Computed values

compound; system; method; remark; V_rel (q = 0) [Å3]; dE_f/dε for biaxial strain in the (001) plane, tension positive, q = 0 [meV/%]; formation energy change per unit tensile strain under [100] uniaxial stress, defect charge 0 [meV/%]
ferroelectric orthorhombic hafnium oxide; F–La complex (F_{O}–La_{Hf}), in its lowest form at each charge; r²SCAN; not checked against measurements; 13.8; -261; -80